DFT results

isolated slab with 6 metal-atom layers built from bulk P21/c ZrO2 in the (-111) orientation, with 2 H2O taken up on each face per 44 Å² cell | one-shot HSE06 on r²SCAN+rVV10 orbitals and geometries (remark: not checked against measurements; sensitive to the arrangement of H; the k-mesh can miss a band edge) | electron affinity E_vac − EC (bulk EC, avg. of both faces): 2.04 eV
a free-standing (010) film of 6 cation layers cut from monoclinic (P21/c) HfO2, with 4 H2O taken up on each face per 26 Å² cell | r²SCAN+rVV10 (remark: not checked against measurements; some molecules are loosely bound and turn easily; sensitive to the arrangement of H; the k-mesh can miss a band edge) | electron affinity E_vac − EC (bulk EC, avg. of both faces): 1.06 eV
isolated slab with 4 metal-atom layers built from bulk ferroelectric Pca21 Hf0.5Zr0.5O2 in the (011) orientation, polar axis c, Hf and Zr in alternate planes, with 3 H2O taken up on each face and 1 × (H⁺ taken off on the positive face and H⁺ added on the negative face) per 37 Å² cell | one-shot HSE06 on r²SCAN+rVV10 orbitals and geometries (remark: not checked against measurements; sensitive to the arrangement of H; the k-mesh can miss a band edge) | E_vac − E_CBM(bulk) at the positive polar face: 1.83 eV | E_vac − E_CBM(bulk) at the negative polar face: 0.99 eV
free-standing wurtzite (P6_3mc) ZnO(0001) slab with 6 cation layers, 2×2 cell, with 2 × (Cl⁻ added on the positive face and H⁺ added on the negative face) per 36 Å² cell | one-shot HSE06 on r²SCAN+rVV10 orbitals and geometries (remark: not checked against measurements; sensitive to the arrangement of H; the k-mesh can miss a band edge) | E_vac − E_CBM(bulk) at the positive polar face: 5.76 eV | E_vac − E_CBM(bulk) at the negative polar face: 3.33 eV
a free-standing (112) film of 6 cation layers cut from anatase (I41/amd) TiO2, in-plane lattice relaxed, with areas as cut, bare | HSE06 on r²SCAN+rVV10 geometries (remark: not checked against measurements; the k-mesh can miss a band edge) | electron affinity E_vac − EC (bulk EC, avg. of both faces): 5.30 eV